DFT results

## Al-substituted rutile TiO2 (8-f.u. supercell, 2 Al_Ti, 1 oxygen vacancy), lowest arrangement found, (110) film at +1% biaxial strain, space group Cm, the ideal rutile cell's axes a ≤ b
r²SCAN+rVV10 results
remark: not checked against measurements; undoped rutile TiO2 comes out much too soft; includes local shifts around the defects
mean polar displacement of Ti along a: 0.031 Å
mean polar displacement of Ti along b: 0.031 Å
mean polar displacement of Ti along c: 0.056 Å
ionic polarization from formal charges: 11.7 μC/cm²

## rutile TiO2 with 2 Ga for Ti and 1 W for Ti in 8 formula units, lowest arrangement found, stress-free, space group C2, the ideal rutile cell's axes a ≤ b
DFT (PBEsol) results
remark: not checked against measurements; functionals disagree on whether it's polar; undoped rutile TiO2 comes out much too soft; includes local shifts around the defects
mean polar displacement of Ti along a: 0.019 Å
mean polar displacement of Ti along b: 0.019 Å
mean polar displacement of Ti along c: 0.000 Å

## rutile-type TiO2–SiO2 superlattice with (001) interfaces, 3 and 1 cation planes in turn, stress-free, space group Amm2, the ideal rutile cell's axes a ≤ b
r²SCAN+rVV10 results
remark: not checked against measurements; undoped rutile TiO2 comes out much too soft
mean polar displacement of Ti along a: 0.083 Å
mean polar displacement of Ti along b: 0.083 Å
mean polar displacement of Ti along c: 0.000 Å

## Ce-doped anatase TiO2 (1 Ce replacing Ti per 16 f.u.), stress-free, space group C2, the ideal anatase cell's axes a ≤ b
DFT-LDA results
remark: not checked against measurements; includes local shifts around the defects
mean polar displacement of Ti along a: 0.001 Å
mean polar displacement of Ti along b: 0.001 Å
mean polar displacement of Ti along c: 0.000 Å
ionic polarization from formal charges: 0.2 μC/cm²

## perovskite SrTiO3 with 1 Sr replaced by Ba in a supercell of 4 formula units, (111) film at 0% biaxial strain, space group Pm, pseudocubic axes a ≤ b ≤ c
r²SCAN+rVV10 results
remark: not checked against measurements; for one orientation of the dopants; omits the quantum motion that keeps real SrTiO3 non-polar; includes local shifts around the defects
mean polar displacement of Ti along a: 0.046 Å
mean polar displacement of Ti along b: 0.062 Å
mean polar displacement of Ti along c: 0.062 Å

## La-substituted rutile TiO2 (8-f.u. supercell, 2 La_Ti, 1 oxygen vacancy), lowest arrangement found, (001) film at -2% biaxial strain, space group P1, the ideal rutile cell's axes a ≤ b
DFT (PBEsol) results
remark: not checked against measurements; the rutile cell is partly reconstructed; undoped rutile TiO2 comes out much too soft; includes local shifts around the defects
mean polar displacement of Ti along a: 0.032 Å
mean polar displacement of Ti along b: 0.014 Å
mean polar displacement of Ti along c: 0.054 Å
ionic polarization from formal charges: 8.9 μC/cm²

## r-TiO2 (rutile phase), (111) film clamped to the lattice of IrO2, space group Cm, the ideal rutile cell's axes a ≤ b
DFT (PBEsol) results
remark: not checked against measurements; functionals disagree on whether it's polar; its symmetry isn't settled; undoped rutile TiO2 comes out much too soft
mean polar displacement of Ti along a: 0.002 Å
mean polar displacement of Ti along b: 0.002 Å
mean polar displacement of Ti along c: 0.007 Å

## a (110) superlattice of perovskite SrTiO3 and CaHfO3, 1 and 1 cation planes in turn, stress-free, space group Ccc2, pseudocubic axes a ≤ b
DFT (PBEsol) results
remark: not checked against measurements; omits the quantum motion that keeps real SrTiO3 non-polar
mean polar displacement of Ti along a: 0.000 Å
mean polar displacement of Ti along b: 0.000 Å
mean polar displacement of Ti along c: 0.224 Å